[r2SCAN+D3(BJ)-ATM] GeO5Sr3 (P-43m, cubic), neutral O self-interstitial (O_i), relative to the pure elements, supercell of 36 atoms: energy of formation = -0.24 eV